Simulation summary

RbKIn2Te4 [I422]; r²SCAN+rVV10; average volume of rubidium atoms by Bader partitioning: 27.0 Å³; average volume of potassium atoms by Bader partitioning: 22.1 Å³; average volume of indium atoms by Bader partitioning: 23.0 Å³; average volume of tellurium atoms by Bader partitioning: 46.1 Å³
AlTa(PO₄)₂(SO₄) [Cc]; r²SCAN; average volume of aluminum atoms by Bader partitioning: 3.2 Å³; average volume of tantalum atoms by Bader partitioning: 9.0 Å³; average volume of phosphorus atoms by Bader partitioning: 2.7 Å³; average volume of sulfur atoms by Bader partitioning: 3.3 Å³; average volume of oxygen atoms by Bader partitioning: 15.9 Å³
Mg3In3Sn2 [Pmmm]; r²SCAN; average volume of magnesium atoms by Bader partitioning: 8.3 Å³; average volume of indium atoms by Bader partitioning: 31.0 Å³; average volume of tin atoms by Bader partitioning: 36.9 Å³
Na₃Ac₂UTe₆ [C2/m]; r²SCAN+rVV10; average volume of sodium atoms by Bader partitioning: 10.5 Å³; average volume of actinium atoms by Bader partitioning: 27.2 Å³; average volume of uranium atoms by Bader partitioning: 25.0 Å³; average volume of tellurium atoms by Bader partitioning: 52.0 Å³
CrVO4-type iron vanadate; r²SCAN+U; average volume of iron atoms by Bader partitioning: 7.6 Å³; average volume of vanadium atoms by Bader partitioning: 7.6 Å³; average volume of oxygen atoms by Bader partitioning: 14.1 Å³
Ba₂CaPt₄Bi₃ [P4̄m2]; r²SCAN+rVV10; average volume of barium atoms by Bader partitioning: 27.1 Å³; average volume of calcium atoms by Bader partitioning: 14.0 Å³; average volume of platinum atoms by Bader partitioning: 28.6 Å³; average volume of bismuth atoms by Bader partitioning: 26.3 Å³
Tl₂UPuS₄ [P2/m]; r²SCAN+rVV10; average volume of thallium atoms by Bader partitioning: 30.3 Å³; average volume of uranium atoms by Bader partitioning: 20.9 Å³; average volume of plutonium atoms by Bader partitioning: 20.8 Å³; average volume of sulfur atoms by Bader partitioning: 28.3 Å³
Sc₅ZnIn₃ [P6₃/mcm]; r²SCAN; average volume of scandium atoms by Bader partitioning: 13.3 Å³; average volume of zinc atoms by Bader partitioning: 23.5 Å³; average volume of indium atoms by Bader partitioning: 36.8 Å³
Zr₂Pd₉In [I4mm]; r²SCAN; average volume of zirconium atoms by Bader partitioning: 12.4 Å³; average volume of palladium atoms by Bader partitioning: 16.9 Å³; average volume of indium atoms by Bader partitioning: 15.1 Å³
C₈H₁₂NNaO₁₀ [P1̄]; r²SCAN+rVV10; average volume of sodium atoms by Bader partitioning: 8.3 Å³; average volume of carbon atoms by Bader partitioning: 8.6 Å³; average volume of oxygen atoms by Bader partitioning: 17.8 Å³; average volume of nitrogen atoms by Bader partitioning: 7.4 Å³; average volume of hydrogen atoms by Bader partitioning: 2.8 Å³
Nd₅Mg₄₁ [I4/m]; r²SCAN; average volume of neodymium atoms by Bader partitioning: 28.6 Å³; average volume of magnesium atoms by Bader partitioning: 23.0 Å³
Zn₈Ga [I4/mmm]; r²SCAN; average volume of zinc atoms by Bader partitioning: 14.4 Å³; average volume of gallium atoms by Bader partitioning: 16.5 Å³
Pd₆Ag₅S [Immm]; r²SCAN; average volume of palladium atoms by Bader partitioning: 16.0 Å³; average volume of silver atoms by Bader partitioning: 16.1 Å³; average volume of sulfur atoms by Bader partitioning: 13.7 Å³
Zn₂MnTeO₆ [C2/c]; r²SCAN+U; average volume of zinc atoms by Bader partitioning: 10.6 Å³; average volume of manganese atoms by Bader partitioning: 10.0 Å³; average volume of tellurium atoms by Bader partitioning: 8.5 Å³; average volume of oxygen atoms by Bader partitioning: 13.1 Å³
Ba6Ag2Al [Fmmm]; r²SCAN+rVV10; average volume of barium atoms by Bader partitioning: 42.1 Å³; average volume of silver atoms by Bader partitioning: 44.7 Å³; average volume of aluminum atoms by Bader partitioning: 49.0 Å³
K3La2YO6 [C2/m]; r²SCAN; average volume of potassium atoms by Bader partitioning: 19.6 Å³; average volume of lanthanum atoms by Bader partitioning: 19.2 Å³; average volume of yttrium atoms by Bader partitioning: 13.0 Å³; average volume of oxygen atoms by Bader partitioning: 17.0 Å³
ZrPt₈Al₂ [Immm]; r²SCAN; average volume of zirconium atoms by Bader partitioning: 11.2 Å³; average volume of platinum atoms by Bader partitioning: 19.1 Å³; average volume of aluminum atoms by Bader partitioning: 4.8 Å³
orthorhombic neptunium; r²SCAN; average volume of neptunium atoms by Bader partitioning: 18.2 Å³
Rb2Li2GeO4 [P-1]; r²SCAN; average volume of rubidium atoms by Bader partitioning: 24.6 Å³; average volume of lithium atoms by Bader partitioning: 3.0 Å³; average volume of germanium atoms by Bader partitioning: 8.2 Å³; average volume of oxygen atoms by Bader partitioning: 17.8 Å³
ScTa2C3 [Immm]; r²SCAN; average volume of scandium atoms by Bader partitioning: 8.5 Å³; average volume of tantalum atoms by Bader partitioning: 10.9 Å³; average volume of carbon atoms by Bader partitioning: 12.7 Å³
ordered NiGa₀.₂₅Al₀.₇₅ [P4/mmm]; r²SCAN; average volume of nickel atoms by Bader partitioning: 16.2 Å³; average volume of gallium atoms by Bader partitioning: 11.9 Å³; average volume of aluminum atoms by Bader partitioning: 5.8 Å³
Gd₇RuI₁₂ [R3̄]; r²SCAN+rVV10; average volume of gadolinium atoms by Bader partitioning: 19.7 Å³; average volume of ruthenium atoms by Bader partitioning: 35.0 Å³; average volume of iodine atoms by Bader partitioning: 46.9 Å³
Na₃Li₂AgCl₆ [C2/m]; r²SCAN; average volume of sodium atoms by Bader partitioning: 8.9 Å³; average volume of lithium atoms by Bader partitioning: 3.9 Å³; average volume of silver atoms by Bader partitioning: 19.3 Å³; average volume of chlorine atoms by Bader partitioning: 31.6 Å³
Ti₃Pd₆Sn [P1̄]; r²SCAN; average volume of titanium atoms by Bader partitioning: 10.4 Å³; average volume of palladium atoms by Bader partitioning: 18.0 Å³; average volume of tin atoms by Bader partitioning: 17.4 Å³